DFT results

- amorphous SiO2 capacitor with W(110) electrodes and 1.8 excess O atoms per nm², added O atom (bonded to 3 W at 1.99 to 2.13 Å; 1.2 Å outside the electrode's outer plane) at interstitial O (1.2 Å outside the electrode's outer plane) in a stack: LAK ΔSCF on r2SCAN geometries (remark: atoms' shifts narrowly missed their lab check; one small model of the interface; the stack has a lower, rebuilt form; the shift's zero is unsure by a few tenths of an eV) O 1s BE shift (reference: mean peak position in defect-free amorphous SiO2, 3–5.5 Å from the metal) -2.34 eV
- HZO in Pc, Ag substituting for Hf, polar orthorhombic phase, Hf and Zr in alternate (001) planes, charge +1, spin 1, about C1 symmetry: r2SCAN on HSE06 geometries (remark: a lower, rearranged state exists) combined contribution of all silver atoms to the net spin magnetisation 0.10 electrons, combined contribution of all hafnium atoms to the net spin magnetisation -0.02 electrons, combined contribution of all oxygen atoms to the net spin magnetisation 1.96 electrons, combined contribution of all zirconium atoms to the net spin magnetisation -0.04 electrons